2-atom platinum cluster on the bare (110) surface of rutile TiO2, lowest total energy among the structures sampled, no cluster-surface reaction | PBEsol (remark: the same calculation in r2SCAN+rVV10 missed its lab check; the program warned about an electronic state; depends on the slab's thickness) | average energy per atom needed to remove all atoms of the cluster from the surface to vacuum as free atoms: 3.55 eV
4-atom tin nucleus on the surface of monolayer MoTe2, lowest total energy among the structures sampled, no cluster-surface reaction | PBEsol (remark: the same calculation in r2SCAN+rVV10 missed its lab check; the program warned about an electronic state) | average energy per atom needed to remove all atoms of the cluster from the surface to vacuum as free atoms: 2.71 eV